DFT results

Compound, Case, Functional, Remark, Result
gaseous HfCl3(NHtBu), name: (tert-butylamido)trichlorohafnium, ωB97M-V//ωB97X-D3(BJ), not checked against measurements, vertical ionization energy 9.34 eV; adiabatic ionization energy 8.78 eV; vertical electron affinity 0.08 eV; adiabatic electron affinity 0.61 eV; anion vertical detachment energy 1.74 eV
a-HfO₂ with a surface OH coverage of 6.7 per nm², "reaction C2H5S* → C2H4 + S* + H* at a full inhibitor layer of ethanethiol (bound by EtSH + OH* → C2H5S* + H2O; 3.3 per nm²), 1.19 nm² of surface per supercell", r2SCAN+rVV10, one patch of a glass that a learned potential made; the reference surface relaxed to a lower form, length of the new H-O bond in the product 0.97 Å
AlH(Me-amd) adsorbed on Al-terminated θ-CuAl2(001), "Me-amd: N,N'-dimethylacetamidinate", rev-vdW-DF2, -, shortest bond from adsorbate Al to surface Al 2.61 Å; shortest bond from adsorbate N to surface Al 1.97 Å; shortest bond from adsorbate C to surface Al 2.11 Å; Al-N bond length within the adsorbate 1.97 Å; longest C-N bond length within the adsorbate 1.54 Å; Al-C bond length within the adsorbate 2.55 Å
"aqueous conversion of [Ti(C7H5O2)(OH)3(H2O)2] (distorted octahedral, singlet, ligand bound by 1 carboxyl O) to [Ti(C7H5O2)(OH)3(H2O)] (octahedral, singlet, ligand bound by 2 carboxyl O)", "balanced by liquid water; ligand, in any protonation state: benzoate", PBE0-D3(BJ)/SMD//B3LYP-D4 with no outer waters, not checked against measurements, standard Gibbs energy change at 25 °C -5.1 kJ/mol